Simulation summary

Q: What does HSE06 on r2SCAN geometries give for an In atom (neighbours O at 2.07, 2.08, 2.09 and 2.33 Å; nearest metal Ga at 2.94 Å; 2.96 Å from the defect) at an O vacancy holding one H (charge 0; as H on metal; the missing O was bonded to 1 In and 3 Zn; nearest metals Zn at 2.0 Å, Zn at 2.0 Å, In at 2.2 Å, Zn at 2.8 Å and In at 3.0 Å) in amorphous In-Ga-Zn oxide (In:Ga:Zn = 3:1:1) (remark: not checked against measurements; a learned potential made the glass; it may ionize in a larger cell; this method's Ga and In couplings were 30 to 70% too small in two measured radicals; the isotropic part lacks core polarization; this form is never the stable one in HSE06)?
A: The A$_{iso}$(¹¹⁵In) is 2289 MHz, the smallest-magnitude principal value of the ¹¹⁵In hyperfine tensor is 2238 MHz, the A$_{mid}$(¹¹⁵In) (hyperfine principal value of intermediate magnitude) is 2245 MHz and the principal ¹¹⁵In hyperfine coupling constant of greatest magnitude is 2384 MHz.

Task: estimate the r2SCAN result for a Ga atom (bonded to 4 O; 3.75 Å from the defect) at an O vacancy holding one H (charge -1; as H on metal; the missing O was bonded to 1 In, 1 Ga and 1 Zn; nearest metals Ga at 1.5 Å, Zn at 1.9 Å, In at 2.0 Å, Zn at 3.4 Å and Zn at 3.7 Å) in amorphous In-Ga-Zn oxide (In:Ga:Zn = 2:1:2) (remark: not checked against measurements; a learned potential made the glass; it may ionize in a larger cell; metals trap two of the electrons, and in HSE06 such forms are almost never as stable as charge +1; without the cell's charged background, about 0.2 eV higher per unit of positive charge; with the core hole its sign may differ).
Answer: Ga 1s binding energy shift without final-state effects, relative to the Ga average in the defect-free film -0.06 eV and initial-state Ga 1s core-level binding energy shift relative to the same atom in the defect-free structure 0.17 eV

Q: What does r2SCAN+rVV10//rev-vdW-DF2 give for the reaction CH$_{3}$CH$_{2}$OH* → CH$_{3}$CH$_{2}$O* + H* on Ru(0001) precovered with 1.3 DMPD per nm² (1.59 nm² cell, dmpd: 2,4-dimethylpentadienyl) (remark: not checked against measurements)?
A: The reaction energy with each species adsorbed separately is -0.74 eV.

Task: estimate the r2SCAN+rVV10 result for Sn_6 cluster on the bare TiSi$_{2}$(001) surface of the C54 phase (minimum-energy piled-up or vertical arrangement) (remark: the thin slab distorts; the surface is metastable, as it has a lower form).
Answer: closest Sn···Sn contact within the cluster 2.95 Å, shortest interatomic distance to Si in the surface 2.65 Å, q$_{B}$(cluster) -0.32 e, net Hirshfeld spin moment of the cluster 0.0 μ_B and adhesion energy of the cluster to the support, without cluster relaxation energy (positive = attractive) 9.88 eV

Task: estimate the LAK on r2SCAN geometries result for an O atom (bonded to 2 In and 1 Ga; to 3 In and 1 Ga without the defect; 2.55 Å from the defect) at an O vacancy (charge +2; the missing O was bonded to 3 In and 1 Ga; nearest metals In at 2.3 Å, In at 2.3 Å, Ga at 2.5 Å, In at 2.9 Å and Ga at 3.6 Å) in amorphous In-Ga oxide (In:Ga = 1:2) (remark: such values missed their lab check; a learned potential made the glass; includes a lasting rearrangement of the glass).
Answer: oxygen-17 quadrupolar coupling C_Q 5.64 MHz

Task: estimate the PBE0-D3(BJ)//ωB97X-D3(BJ) result for the gas-phase reaction MoCl$_{4}$F + HF → MoCl$_{3}$F$_{2}$ + HCl (remark: the same calculation in ωB97M-V missed its lab check on transition metals' reaction enthalpies).
Answer: Δ$_{r}$H(298 K) -2.3 kJ mol⁻¹

Q: What does harmonic transition-state theory on optB88-vdW//rev-vdW-DF2 give for the reaction MoCp2Cl2* + O* → Mo(cyclo[CCHCHCHCH])CpCl2* + OH* on Mo(110) precovered with 9.1 O per nm² (simulation cell of 1.75 nm² in the surface plane) (remark: the same calculation in rev-vdW-DF2 missed its lab check on clean surfaces' barriers; the barrier may be far too high, as the path may not begin at the reactant's lowest pose; may be too fast, as any rise to the separated fragments isn't counted)?
A: The log10 of the forward rate constant in site⁻¹ s⁻¹ at 200 °C and unit coverages is -4.0, the log10 of the forward rate constant in site⁻¹ s⁻¹ at 300 °C and unit coverages is -1.0 and the log10 of the forward rate constant in site⁻¹ s⁻¹ at 400 °C and unit coverages is 1.2.

Q: What does LDA on PBEsol geometries give for random substitution of aluminum by zinc in Al$_{2}$Cu in I4/mcm, no. 140 (Al-site fraction 37%, overall site fraction 24.8/100)?
A: The DOS at E$_{F}$ is 0.34 states/(eV atom).

Task: estimate the r2SCAN on HSE06 geometries result for an interstitial Pt atom (Pt$_{i}$) in GaN (charge +3, spin 1/2, about C1 symmetry, nucleus: N with 4 Ga at 1.96 to 2.03 Å and 1 Pt at 2.39 Å, 2.39 Å from the atom with the most spin) (remark: this charge is never the stable one).
Answer: spin density integrated over the atom's Voronoi cell 0.219 electrons

Q: What does HSE06-D3(BJ) on r2SCAN+rVV10 geometries give for a bilayer of MoSSe (Se-Mo-S from the bottom) on MoSSe (S-Mo-Se from the bottom) in AbA BcB stacking (at +2% biaxial strain, sites lettered from the bottom, anions in capitals) (remark: not checked against measurements)?
A: The electrostatic potential jump from the vacuum below to the vacuum above is -41.3 mV.

Q: What does RPBE molecular dynamics give for one impact of a neutral 15 eV Ar atom on amorphous SiO$_{2}$ with fluorine, reconstructed (incident along the normal, aimed at a point 0.1 Å from the highest atom, which is F, on a line that passes 0.10 Å from F 0.8 Å above the top and 1.02 Å from Si 0.4 Å below the top, slab at 0 K) (remark: not checked against measurements; one trajectory, not a mean; a learned potential made the glass)?
A: The max. Ar depth relative to the highest host atom (positive below, negative above) is -0.84 Å and the peak recoil energy among slab atoms is 8.61 eV.

Q: What does HSE06 on r2SCAN geometries give for a Zn atom (bonded to 3 O; to 4 O without the defect; 2.15 Å from the defect) at an O vacancy with one H 3.6 Å away (charge -1; as H on metal; the missing O was bonded to 2 In and 1 Ga; the metals nearest to the vacant site are Zn at 1.5 Å, In at 1.9 Å, Zn at 2.1 Å, Zn at 2.6 Å and Ga at 3.0 Å) in non-crystalline InGaZnO$_{4}$ formed by cooling at 270 kelvin per picosecond (remark: such values missed their lab check; a learned potential made the glass; metals trap two of the electrons, and in HSE06 such forms are almost never as stable as charge +1; includes a lasting rearrangement of the glass; the sign means little, as η is near 1)?
A: The ⁶⁷Zn quadrupole coupling constant (C_Q) is -47.9 MHz.

Task: estimate the RPBE on r2SCAN geometries result for Cd on Ta's site in Ta4N5 in I4/m (rich limits set by the pure elements or spontaneous vacancies, ignoring other compounds) (remark: not checked against measurements).
Answer: Cd impurity formation energy in the Ta-rich limit, referenced to bulk Cd 4.66 eV and Cd impurity formation energy in the N-rich limit, referenced to bulk Cd 2.89 eV

Q: What does r2SCAN molecular dynamics give for the recoil ejection of F from the surface of fluorinated alpha-Al$_{2}$O$_{3}$ (0001) with 15.3 bridge-bonded F/nm² (PKA: outermost F, 2 F-Al bonds to the surface, recoil energy 13.18 eV at polar angle 50° from the outward normal, random unblocked azimuth, 1.37 nm² cell, 0 K, single MD trajectory)?
A: The rise in potential energy 7.28 fs into the simulation is 2.90 eV, the rise in potential energy 15.13 fs into the simulation is 5.83 eV, the rise in potential energy 23.52 fs into the simulation is 6.62 eV, the rise in potential energy 31.73 fs into the simulation is 7.87 eV, the rise in potential energy 42.78 fs into the simulation is 9.46 eV and the rise in potential energy 53.5 fs into the simulation is 10.21 eV.

Q: What does r2SCAN give for the complex formed by antisite P on the In sublattice and antisite P on the In sublattice (P$_{In}$–P$_{In}$) in InP (charge +2, Cs symmetry, atom: the defect's P with the longer distance to its nearest P, with 4 P as neighbours) (remark: the defect has a further local mode, which wasn't calculated; further local modes may be missing; may depend on the cell's size and k-points)?
A: The on-site IFC along the stiffest principal axis (rest of the lattice fixed) is 10.8 eV/Å², the on-site IFC (intermediate axis, other atoms fixed) is 9.57 eV/Å² and the self-force constant along the softest principal axis with the rest of the lattice frozen is 7.09 eV/Å².

Task: estimate the HSE06 result for the complex formed by a Lu-for-Hf substitution and a Ti-for-Hf substitution (Lu$_{Hf}$–Ti$_{Hf}$) in m-HfO$_{2}$ (charge +2, spin 3/2, about C1 symmetry, nucleus: O with 2 Hf at 2.12 to 2.23 Å and 1 Lu at 2.29 Å, 5.08 Å from the atom with the most spin).
Answer: ¹⁷O A$_{iso}$ -15.3 MHz, ¹⁷O dipolar hyperfine coupling T (A∥ = a$_{iso}$ + 2T) -39.8 MHz, quadrupolar coupling constant χ of oxygen-17 -13.9 MHz, quadrupolar asymmetry parameter η$_{Q}$ 0.27, spin density integrated over the atom's Voronoi cell 0.802 electrons and net s-electron spin within the atom's projector augmented-wave sphere 0.012 electrons

Task: estimate the DD-r2SCAN result for a Tc-for-Si substitution (Tc$_{Si}$) in β-Si$_{3}$N$_{4}$ (spin-polarized, total moment 0 μB at charge state -1 and 1 μB at charge state -2) (remark: a lower electronic state was found; such values missed their lab check).
Answer: luminescence band width at 0 K for capture of a hole by the defect with charge -2 0.55 eV

Q: What does HSE06 on r2SCAN geometries give for an In atom (with a share of the trapped electrons; neighbours O at 2.17, 2.19, 2.26, 2.29 and 2.35 Å; nearest metal In at 2.95 Å; 2.68 Å from the defect) at interstitial H (charge -1; as a hydroxyl; nearest metals Ga at 2.4 Å, Ga at 2.5 Å, Zn at 2.5 Å, In at 2.7 Å and In at 2.7 Å) in amorphous oxide with a metal composition of In:Ga:Zn = 3:2:1 (remark: such values missed their lab check, which had only other elements; a learned potential made the glass; it may ionize in a larger cell; metals trap two of the electrons, and in HSE06 such forms are almost never as stable as charge +1)?
A: The QCC C_Q for In-115 is 145 MHz and the η$_{Q}$ is 0.12.

Task: estimate the harmonic transition-state theory on optB88-vdW//rev-vdW-DF2 result for CH$_{3}$ loss from Si(CH$_{3}$)$_{3}$(OC(CF$_{3}$)(CHC(CF$_{3}$)(O)))* to give Si(CH$_{3}$)$_{2}$(OC(CF$_{3}$)(CHC(CF$_{3}$)(O)))* and CH$_{3}$* on Cu(111) (remark: the same calculation in rev-vdW-DF2 missed its lab check on barriers).
Answer: log10(k$_{1}$/s⁻¹), forward step, T = 200 °C -6.5, log10(k$_{1}$/s⁻¹), forward step, T = 300 °C -3.1, log10(k$_{1}$/s⁻¹), forward step, T = 400 °C -0.7, common logarithm of the rate constant of the back reaction in s⁻¹ per site, at 300 °C and unit coverages 3.5 and log10 of the reactive uptake coefficient per gas-surface collision at T = 300 °C -14.0

Q: What does r2SCAN give for a substrate-free layer, 1.48 nm thick, parallel to the (110) plane of AlOs in Pm-3m, no. 221 (7-monolayer film, J ∥ [1-10], 300 K) (remark: not checked against measurements)?
A: The Sharvin conductance per unit width is 18.0 G₀/nm, the ballistic conductance per unit cross-sectional area is 0.942 ×10¹⁵ S/m², the Sharvin conductance per unit area relative to the bulk value is 0.694 and the conductivity ratio σ/σ$_{bulk}$ assuming equal, constant relaxation times is 0.535.

Task: estimate the r2SCAN on HSE06 geometries result for the complex formed by a C-for-O substitution and a W-for-Hf substitution (C$_{O}$–W$_{Hf}$) in ZrHfO$_{4}$ in Pc, no. 7 (polar orthorhombic phase, Hf and Zr in alternate (001) planes, charge +1, spin 1/2, on the O site with 2 Hf and 1 Zr at a mean 2.11 Å, about C1 symmetry, nucleus: O with 1 W at 2.07 Å, 1 Hf at 2.08 Å and 1 Zr at 2.22 Å, 2.6 Å from the atom with the most spin) (remark: this charge is never the stable one).
Answer: quadrupolar coupling constant χ of oxygen-17 -2.82 MHz and spin density integrated over the atom's Voronoi cell 0.073 electrons

Task: estimate the PBEsol on HSE06 geometries result for the complex formed by a C-for-O substitution and a Sc-for-Zr substitution (C$_{O}$–Sc$_{Zr}$) in baddeleyite (ZrO$_{2}$) (charge 0, spin 1/2, on the O site with 3 Zr at a mean 2.09 Å, about C1 symmetry, nucleus: O with 4 Zr at 2.12 to 2.30 Å, 2.64 Å from the atom with the most spin) (remark: this charge is never the stable one).
Answer: ¹⁷O A$_{iso}$ -15.9 MHz, ¹⁷O dipolar hyperfine coupling T (A∥ = a$_{iso}$ + 2T) -4.96 MHz, quadrupolar coupling constant χ of oxygen-17 -0.78 MHz and spin density integrated over the atom's Voronoi cell 0.039 electrons

Task: estimate the r2SCAN+rVV10 result for As on Te's site in Bi3SbTe6 in R-3m (an ordered alloy, on the 6c site with 3 Bi neighbours at a mean 3.07 Å).
Answer: Bader charge on As for defect charge state q = -1 -0.50 e

Task: estimate the HSE06 on r2SCAN geometries result for CdTe (F-43m) with Cl on 6.25% of the Te sites (9.0×10²⁰ cm⁻³) (periodic array of neutral dopants, at the undoped r2SCAN+rVV10 lattice, no spin-orbit coupling) (remark: not checked against measurements; the sampled k-points may miss some valleys).
Answer: Fermi level referenced to the CBM in the charged, jellium-compensated undoped cell with as many conduction electrons 1.227 eV

Task: estimate the rev-vdW-DF2 with HSE06 band edges result for Er on Al's site in Al2SbAs in P-4m2 (an ordered alloy, with the pure elements as reservoirs) (remark: the guest's 4f shell is frozen; not checked against measurements).
Answer: formation energy for E$_{F}$ in the middle of the band gap 0.01 eV and energetically most favorable charge state, Fermi level halfway between VBM and CBM 0.00 e

Q: What does DD-PBE0 on HSE06 geometries give for Cu on La's site in hexagonal La2O3 in P-3m1 (charge +1, spin 1/2, about C1 symmetry, nucleus: La with 7 O at 2.34 to 2.82 Å, 2.73 Å from the atom with the most spin) (remark: a lower, rearranged state exists)?
A: The spin density integrated over the atom's Voronoi cell is -0.005 electrons.

Task: estimate the DD-r2SCAN result for the complex formed by an As vacancy and an interstitial H atom (V$_{As}$–H$_{i}$) in GaAs (spin-polarized, total moment 1 μB at charge state -1 and 0 μB at charge state -2) (remark: one charge is never the lowest (negative U); the same atoms are lower as another defect; such values missed their lab check).
Answer: ΔE$_{rel}$ at q = -2, initial geometry q = -1 0.76 eV

Q: What does HSE06 ΔSCF on r2SCAN+rVV10 geometries give for an F atom (in C4F5; bonded to C; F-C 1.35 Å) of reacted hexafluorobutadiene (split into C4F5 (on Si) and F (on Si)) on Si(100)-(2×1), with one F on each dimer atom (coverage 0.85 per nm²) (remark: its lab check passed, but had no case like this; other products may be lower)?
A: The E$_{B}$(F 1s) (adsorbate-free surface E$_{vac}$ = 0, calibrated to one experimental line) is 692.86 eV.

Q: What does PBEsol on r2SCAN geometries give for Zn interstitial migration in Nb in Im-3m, no. 229 (remark: not checked against measurements; activation energies built on it missed their lab check)?
A: The migration energy for three-dimensional diffusion is 0.14 eV.

Task: estimate the HSE06 result for S on N's site next to S on N's site in wurtzite AlN in P63mc (charge -1, spin 1/2, about Cs symmetry, nucleus: N with 4 Al at 1.83 to 1.89 Å, 1.89 Å from the atom with the most spin, mean of 2 alike).
Answer: principal component of A(¹⁴N) with the smallest absolute value 37.1 MHz, principal component of A(¹⁴N) with the second-largest magnitude 37.3 MHz, largest-magnitude principal component of the nitrogen-14 hyperfine interaction 43.2 MHz and part of the ¹⁴N hyperfine constant a$_{iso}$ due to core-electron spin polarization -1.15 MHz

Task: estimate the HSE06 result for a Fe-for-Ge substitution (Fe$_{Ge}$) in argutite (GeO$_{2}$) (charge -1, spin 5/2, about D2h symmetry, nucleus: O with 3 Ge at 1.87 to 1.89 Å, 4.37 Å from the atom with the most spin, mean of 2 alike).
Answer: ¹⁷O A$_{iso}$ -1.55 MHz, ¹⁷O dipolar hyperfine coupling T (A∥ = a$_{iso}$ + 2T) -0.27 MHz, quadrupolar coupling constant χ of oxygen-17 7.72 MHz, quadrupolar asymmetry parameter η$_{Q}$ 0.08, spin density integrated over the atom's Voronoi cell 0.005 electrons and net s-electron spin within the atom's projector augmented-wave sphere 0.001 electrons

Q: What does r2SCAN give for the complex formed by a C-for-As substitution and an As vacancy (C$_{As}$–V$_{As}$) in AlAs (Cs geometry, charge q = +2) (remark: the structure may be metastable in r2SCAN)?
A: The average C–Al bond length (3 bonds of the defect C, 64-site supercell, single k-point) is 2.002 Å and the net integrated spin magnetization is 0 μ_B.